## intermetallic CeSc₃Ru₃ [R3m]
r²SCAN results
mean imaginary part of the interband dielectric function from 800 to 2500 nm: 29

## Cu6Al [R-3]
r²SCAN results
mean imaginary part of the interband dielectric function from 800 to 2500 nm: 20

## strontium calcium indium nitride (Sr₂Ca₂In₂N) [I4₁/amd]
r²SCAN results
mean imaginary part of the interband dielectric function from 800 to 2500 nm: 9.4

## hafnium niobium tin carbide (HfNb₃Sn₂C₂) [P3m1]
r²SCAN results
mean imaginary part of the interband dielectric function from 800 to 2500 nm: 35

## Sc₆GeAs₂S₃ [C2/m]
r²SCAN results
mean imaginary part of the interband dielectric function from 800 to 2500 nm: 4.4

## intermetallic Zr₂TiPt₉ [P4/mmm]
r²SCAN results
mean imaginary part of the interband dielectric function from 800 to 2500 nm: 22

## zirconium nickel boride (ZrNiB₄) [Pbam]
r²SCAN results
mean imaginary part of the interband dielectric function from 800 to 2500 nm: 34

## ScNiBC [P4/nmm]
r²SCAN results
mean imaginary part of the interband dielectric function from 800 to 2500 nm: 28

## LaNi2Sb2 [P4/nmm]
r²SCAN results
mean imaginary part of the interband dielectric function from 800 to 2500 nm: 30

## intermetallic Hf₂Pd₃CuAl₂ [P3m1]
r²SCAN results
mean imaginary part of the interband dielectric function from 800 to 2500 nm: 26

## strontium rhodium silicide (SrRh₄Si₄) [P4₂/nmc]
r²SCAN results
mean imaginary part of the interband dielectric function from 800 to 2500 nm: 36

## Ag4TeSe5 [I4/m]
r²SCAN results
mean imaginary part of the interband dielectric function from 800 to 2500 nm: 26

## Ni2Ru4Pt3 [C2/m]
r²SCAN results
mean imaginary part of the interband dielectric function from 800 to 2500 nm: 121

## lanthanum zinc silicide (La₂ZnSi₃) [Fmmm]
r²SCAN results
mean imaginary part of the interband dielectric function from 800 to 2500 nm: 37

## La3IrSn3Ge2 [P-62m]
r²SCAN results
mean imaginary part of the interband dielectric function from 800 to 2500 nm: 35

## hafnium niobium carbide (Hf₃NbC₄) [R-3m]
r²SCAN results
mean imaginary part of the interband dielectric function from 800 to 2500 nm: 19